When a scandium-on-barium substitution (ScBa) in barium titanium oxide BaTiO3 in P2_1/m, No. 11 (substitution level 1/6) is calculated with PBEsol+DMFT, the largest lasting magnetic moment of any d shell in the paramagnetic regime is 0.839 μ_B and the largest unscreened (instantaneous) d-shell local moment is 1.393 μ_B.

We ran PBEsol+DMFT on a 2D sheet of chromium gallium selenide CrGaSe3 in P2_1/m, No. 11 (1-layer) and found that its largest lasting magnetic moment of any d shell in the paramagnetic regime is 3.239 μ_B and its largest unscreened (instantaneous) d-shell local moment is 3.438 μ_B.

When a germanium-on-gallium substitution (GeGa) in Cr-Co-Ga compound CrCo2Ga in Fm-3m, No. 225 (substitution level 1/8) is calculated with PBEsol+DMFT, the largest lasting magnetic moment of any d shell in the paramagnetic regime is 2.574 μ_B and the largest unscreened (instantaneous) d-shell local moment is 3.057 μ_B.

When RuSn8 in P-62m is calculated with PBEsol+DMFT, the largest lasting magnetic moment of any d shell in the paramagnetic regime is 0.092 μ_B, the largest unscreened (instantaneous) d-shell local moment is 1.443 μ_B and the ratio of the quasiparticle effective mass to the band mass is 1.032.

When the As1 Mn2 Sb1(11-20) surface in P-6m2, No. 187 (3.7 Å thin film) is calculated with PBEsol+DMFT, the largest lasting magnetic moment of any d shell in the paramagnetic regime is 3.523 μ_B and the largest unscreened (instantaneous) d-shell local moment is 3.694 μ_B.

We ran PBEsol+DMFT on Mo2 Re2 S5 Te3 in Pm, No. 6 and found that its largest lasting magnetic moment of any d shell in the paramagnetic regime is 0.130 μ_B and its largest unscreened (instantaneous) d-shell local moment is 1.768 μ_B.

When the lanthanum chromium arsenide LaCrAs2 in R-3m, No. 166 is calculated with PBEsol+DMFT, the largest lasting magnetic moment of any d shell in the paramagnetic regime is 3.286 μ_B and the largest unscreened (instantaneous) d-shell local moment is 3.522 μ_B.

When alpha-Co in P6_3/mmc, No. 194 is calculated with PBEsol+DMFT, the largest lasting magnetic moment of any d shell in the paramagnetic regime is 0.680 μ_B and the largest unscreened (instantaneous) d-shell local moment is 1.598 μ_B.

When a ruthenium-on-aluminum substitution (RuAl) in 2H-CuAlO2 in P6_3/mmc, No. 194 (dopant: Ru, 25%) is calculated with PBEsol+DMFT, the largest lasting magnetic moment of any d shell in the paramagnetic regime is 0.371 μ_B and the largest unscreened (instantaneous) d-shell local moment is 1.361 μ_B.

When a lutetium-on-lanthanum substitution (Lu_La) in lanthanum vanadium oxide LaVO4 in P2_1/c, No. 14 (substitution level 1/4) is calculated with PBEsol+DMFT, the largest lasting magnetic moment of any d shell in the paramagnetic regime is 0.042 μ_B and the largest unscreened (instantaneous) d-shell local moment is 1.477 μ_B.

We ran PBEsol+DMFT on a neutral nickel monovacancy (VNi) (site 2 of 3) in Sc-Ni compound ScNi7 in P-6m2, No. 187 (24-atom supercell) and found that its largest lasting magnetic moment of any d shell in the paramagnetic regime is 0.255 μ_B and its largest unscreened (instantaneous) d-shell local moment is 1.045 μ_B.

We ran PBEsol+DMFT on the Ta-Mn-Ni-Rh compound TaMnNiRh5 in Pmmm, No. 47 and found that its largest lasting magnetic moment of any d shell in the paramagnetic regime is 3.734 μ_B and its largest unscreened (instantaneous) d-shell local moment is 3.880 μ_B.